orthorhombic ZrWC2 (#25), uniaxial [001] strain of -2% by WC => calculated energy band gap 0.00 eV